Calculated properties

compound & space group & system & method & remark & result \\
\hline
near-interface Sn_Ga in an a-Al$_2$O$_3$/a-InGa$_3$Zn$_2$O$_8$ stack & - & distance from interface 1 into the amorphous InGa$_3$Zn$_2$O$_8$: 0.7 Å & HSE06 hybrid DFT & one site in one model; one charge is only metastable; the glass itself may hold the carrier; this method missed its lab check & (+1/0) charge transition level above the VBM of amorphous InGa$_3$Zn$_2$O$_8$ 3.34 eV \\
conversion of aqueous [Pd(H$_2$O)$_4$]²⁺ to [Pd(C$_2$H$_3$N$_3$)(OH)(H$_2$O)$_2$]⁺ by uptake of C$_2$H$_2$N$_3$⁻ and loss of H$_2$O & - & ligand, in any protonation state: 1,2,4-triazole & PBE0-D3(BJ)/SMD//B3LYP-D4 with 12 explicit outer waters & the same calculation in ωB97M-V/SMD missed its lab check; the method's mean absolute error on like measurements is 2.2 log units; a structure keeps a stray imaginary mode & binding constant expressed as log10 K at 25 °C 14.9 \\
SiF$_4$* dissociation to SiF$_3$* + F* on Si-terminated IrSi(011) (cell axes ordered b < a < c) & - & - & harmonic transition-state theory on rev-vdW-DF2 & this method missed its lab check on barriers & lg(k$_{fwd}$/s⁻¹) at 200 °C 5.8; lg(k$_{fwd}$/s⁻¹) at 300 °C 6.8; lg(k$_{fwd}$/s⁻¹) at 400 °C 7.6; log10 of the reverse rate constant in s⁻¹ at 300 °C, per site at unit coverages -3.9; log10 of the reactive sticking coefficient at 300 °C -6.2 \\
InGaZnO$_4$ & P2/m, no. 10 & defect pair of a Zn-on-Ga antisite defect and the O vacancy, ordered cation arrangement, most stable geometry at each charge q & HSE06 hybrid DFT & not checked against measurements & formation energy relative to the unstrained crystal at -1.5% hydrostatic volume strain, charge +1, Fermi energy at the valence band edge 69 meV; formation energy relative to the unstrained crystal at +1.5% hydrostatic volume strain, charge +1, Fermi energy at the valence band edge -75 meV; formation energy at -2% (001) biaxial strain relative to the unstrained crystal, charge state +1, Fermi level at the valence band maximum 164 meV; formation energy at +2% (001) biaxial strain relative to the unstrained crystal, charge state +1, Fermi level at the valence band maximum -166 meV; formation energy change ΔE$_{form}$ at the VBM for defect charge +1 (uniaxial stress ∥ [100], -1% strain) 46 meV; formation energy change ΔE$_{form}$ at the VBM for defect charge +1 (uniaxial stress ∥ [100], +1% strain) -50 meV \\
the gas-phase dissociative electron attachment e⁻ + Si(SiCl3) → Si + SiCl3⁻ & - & - & B2GP-PLYP-D3(BJ)//ωB97X-D3(BJ) & not checked against measurements & thermodynamic threshold energy at 0 K -0.16 eV \\
the gas-phase reaction Pd(MeCp)2 → Pd(MeCp) + MeCp & - & - & r2SCAN-D4//PBE0-D3(BJ) & not checked against measurements; a ground state's spin is unsure & bond dissociation enthalpy at 298 K 257.0 kJ mol⁻¹ \\
Ge(110):H & - & reaction H(g) + H* → H2(g) (abstraction by a radical) at a surface Ge atom, 1.36 nm² surface cell & RPBE//r2SCAN+rVV10 & not checked against measurements & energy change on going from the separated reactants to the separated products -1.64 eV; E$_{rxn}$ with the gaseous product still adsorbed, relative to the separated reactants -1.64 eV; E$_{des}$ of the gaseous product -0.01 eV \\
hydroxylated bixbyite-type In$_2$O$_3$(111) (3.4 bridging OH nm⁻²) & - & band of the bend of OH bonded to Hf and In (the lower in wavenumber of 2 such; one mode per cell) at the reacting site after the step O-H* + HfCl4 → O-HfCl3* + HCl, cell area 1.8 nm² & rev-vdW-DF2 & not checked against measurements; noisy force constants; the product may have lower forms & integrated IR absorption intensity per cell, polarised along the surface normal 0.1 km/mol \\
initially clean GaAs(110) with 2.2 adsorbed HF molecules per nm² & - & 1.35 nm² surface cell & r2SCAN+rVV10 & from a provisional projection & mean ICOHP for H-As pairs where the added H binds to 1 As -6.12 eV; mean ICOBI per H–As bond, added H with 1 As neighbours 0.94 \\
F on O's site in a stack of monoclinic HfO$_2$(010) between TiN(001) electrodes & - & in the m-HfO$_2$ dielectric, 4.4 Å from the terminating plane of the electrode at interface 1, first shell of 3 Hf, density per area 9.4×10¹³ cm⁻² & r2SCAN meta-GGA & one site in one model; includes another atom's leaving its site; includes a wider rearrangement of the stack; another form of the defect shifts it differently; only its sign was checked against measurements & ΔΦ$_B$,n (> 0 when the effective work function increases) 0.12 eV \\
amorphous multicomponent oxide with In, Ga and Zn cations in a mole ratio of 3:1:1 & - & In atom (neighbours O at 2.13, 2.13, 2.16, 2.22, 2.23 and 2.28 Å; nearest metal Zn at 3.03 Å; 5.09 Å from the defect) at an O vacancy (charge +1; the missing O was bonded to 4 In; nearest metals In at 1.9 Å, In at 2.1 Å, In at 2.3 Å, In at 2.8 Å and Zn at 3.8 Å) & LAK on r2SCAN geometries & not checked against measurements; a learned potential made the glass; the structure isn't a minimum in HSE06; the isotropic part lacks core polarization; this form is never the stable one in HSE06 & isotropic hyperfine parameter a for In-115 60.4 MHz; ¹¹⁵In HFCC (smallest-magnitude principal component) 57.5 MHz; middle eigenvalue of the In-115 hyperfine matrix (ordered by magnitude) 57.6 MHz; principal value of A(¹¹⁵In) with the largest magnitude 66.1 MHz \\
(110) NiAl with 4.3 Br nm⁻² on its terrace & - & etch step *AlBr + *Br → AlBr2(g) (the Al is an adatom, and takes Br from the terrace), 0.92 nm² surface cell & rev-vdW-DF2//r2SCAN+rVV10 & not checked against measurements; the open-shell product is less sure & E$_{rxn}$ to the isolated products 2.87 eV; desorption energy (E$_{des}$) of the gas-phase product 3.13 eV; E$_{des}$ of the product from its lowest-energy adsorbed state found 3.19 eV \\